Simulation summary

r2SCAN predicts that ferroelectric lithium tantalate has a lattice constant a of 5.137 Å and a unit cell dimension c of 13.80 Å. Experiment gives LiTaO3 (R3c) a = 5.154, c = 13.781 Å (single crystal, 298 K, congruent composition). revPBE predicts that the (100) surface of FeCoNi (I4mm) (6.1 Å film) has a DOS near E<sub>F</sub> (about ±0.2 eV) of 0.955 states/eV per atom, a spin polarisation of the electronic states near the Fermi level of -67.50 % and a largest on-site spin moment of 3.002 μB. PBE predicts that fcc gold has a DOS near E<sub>F</sub> (about ±0.4 eV) of 0.321 states/eV per atom, a Voigt–Reuss–Hill shear modulus of 23.56 GPa, an E<sub>Hill</sub> of 66.94 GPa, an elastic constant C<sub>11</sub> of 157.8 GPa, an elastic constant C<sub>12</sub> of 131.6 GPa and an elastic constant C<sub>44</sub> of 34.90 GPa. When it is measured, the shear modulus is 28.5 GPa (fcc), the Young's modulus is 80 GPa (fcc, 298 K), the C11 is 186 GPa (single crystal, 298 K, adiabatic), the C12 is 157 GPa (fcc) and the C44 is 42 GPa (cubic, single crystal, 296.5 K). r2SCAN predicts that a (100)-oriented surface of Hf<sub>2</sub>GeSi<sub>3</sub> (C2, No. 5) (8.8 Å film) (remark: doubtful: it includes the strain energy of another functional's geometry) has a specific surface energy of 1.75 J/m2. PBE predicts that the (100) surface of FeNi2 (I4/mmm) (6.3 Å film) has a mean nearest-neighbor separation of 2.422 Å, a distance between the top and bottom atomic planes of the slab of 4.841 Å and a minimum nearest-neighbour distance of 2.414 Å. PBEsol predicts that a (110)-oriented surface of bcc tungsten (4.5 Å film) has a work function of 4.69 eV. Experiment gives it a work function of 5.25 eV ((110) face, clean surface before Cs exposure). PBEsol gives Ru2IrNi2Al5 (P4mm) a volume per atom of 12.7 Å³ per atom. MACE-MPA-0 (machine-learned potential) gives a neutral Li vacancy (site 1 of 2) in Li2TaNbS6 (R3) (30-atom cell, from the pure elements) a formation enthalpy of 2.53 eV. PBEsol gives SnSiGe<sub>4</sub>N<sub>8</sub> (C2/m, No. 12) a hole effective mass (harmonic mean over directions) of 0.767 m_0, a Voigt–Reuss–Hill shear modulus of 160.3 GPa, an E<sub>Hill</sub> of 389.3 GPa, a maximum zone-centre phonon frequency ω<sub>max</sub> of the modelled cell of 821.9 cm^-1 and an E<sub>mix</sub> (ref. SnGe<sub>2</sub>N<sub>4</sub> and SiGe<sub>2</sub>N<sub>4</sub>, both Imma) of 32.56 meV/atom. RPBE predicts that a (0001)-oriented surface of hcp titanium (13.9 Å film) has a work function of 4.29 eV. In experiments on it, the work function is 4.45 eV (hcp, (0001) face). BLYP gives the (100) surface of CoNbO4 (C2/m) (5.8 Å film) (remark: doubtful: it includes the strain energy of another functional's geometry) a specific surface energy of 0.64 J/m2. SevenNet-0 (machine-learned potential) predicts that P substituting for O in Ba2OI2 (Ibam) (1 in 10) has a ΔE<sub>sub</sub> of 5.02 eV. PBEsol predicts that the (001) surface of rock-salt TiN (Fm-3m) (4.2 Å film) has a work function of 2.69 eV. As measured, TiN (Fm-3m) has a work function of 4.7 eV. PBEsol gives iron substituting for titanium (FeTi) in NiAs-type titanium arsenide (P6<sub>3</sub>/mmc, No. 194) (under -0.8% of biaxial strain in the (0001) plane, 1 in 18) a lattice constant a of 3.583 Å, a unit cell dimension c of 6.071 Å, a ⟨d<sub>NN</sub>⟩ (dopant site, 6-fold coordination) of 2.489 Å and a volume change per atom of -0.685 %. r2SCAN predicts that GeCSi<sub>6</sub> (R3, No. 146) (remark: doubtful: the reference from which the result counts may be unsound) has an E<sub>mix</sub> (ref. GeSi<sub>3</sub> and CSi<sub>3</sub>, both R-3) of 140.3 meV/atom. PBEsol gives a (311)-oriented surface of bcc vanadium (6.8 Å film) (remark: doubtful: it includes the strain energy of another functional's geometry) a specific surface energy of 2.91 J/m2. In the lab, V (bcc, Im-3m) shows a mean surface energy of 2.5 J/m².